| Formula | Symmetry | Case | Theory | Mean atomic volume [Å³/atom] |
|---|---|---|---|---|
| Au$_3$Ag$_3$Sn$_2$ | Pmm2, orthorhombic | under uniaxial strain of -0.8% in the [010] direction | PET-OMAD-S (machine-learned potential) | 18.8 |